Simulation summary

Crystal & Symmetry & System & Functional & CBM depth below vacuum [eV] \\
\hline
(001)-oriented monoclinic YNbO4 surface & P2/c & 10.5 Å slab & DFT-PBE & 3.5 \\